Simulation summary

an O vacancy in amorphous In-Ga-Zn oxide (In:Ga:Zn = 1:3:2), 32 sampled sites that can trap electrons, Fermi level at the conduction band minimum by r2SCAN (remark: a learned potential made the glass; not checked against measurements) -> share of sites whose stable charge is 0 53 %, share of sites whose stable charge is +2 47 %